Simulation summary

## TiNi2Ga (space group #123), (110) surface plane, 8.5 Å film
PBEsol results
surface energy σ: 1.42 J/m^2

## Ta8Au (space group #139), (110) surface plane, 13.6 Å film
r²SCAN+SOC results
remark: doubtful: it includes the strain energy of another functional's geometry
surface energy σ: 3.02 J/m^2

## TiV2Si6 (space group #21), (001) surface plane, 19.1 Å film
r2SCAN results
surface energy σ: 2.33 J/m^2

## Tl2MnBr6 (space group Fm-3m)
GAM results
largest atomic spin magnetic moment: 3.367 Bohr magnetons

## Rb2MnSe2 (space group Ibam), Co substituting for Mn, 1 in 6
r2SCAN results
remark: not the ground state
lattice parameter along the a axis: 7.286 Å
unit-cell parameter b: 13.79 Å
unit-cell edge length c: 6.622 Å
average bond length at the dopant site (4 nearest neighbors): 2.489 Å
volumetric strain based on volume per atom: -0.852 %

## Fe4CoNi11 (space group C2/m), neutral Ni vacancy (site 2 of 5), 48-atom cell
GAM results
D(E) averaged from about 0.4 eV below to about 0.4 eV above EF: 0.758 states/eV per atom
degree of spin polarisation around EF: -63.35 %
net μ_spin per cell: 62.08 Bohr magnetons
largest atomic spin magnetic moment: 3.072 Bohr magnetons

## Mg6Y2Zr (space group #191)
PET-OMat-S (machine-learned potential) results
remark: without LO-TO splitting
highest Γ-point phonon frequency: 281 cm-1

## Ag2SiS3 (space group Cmc21), (100) surface, 5.7 Å film
PBEsol results
theoretical band gap Eg: 1.97 eV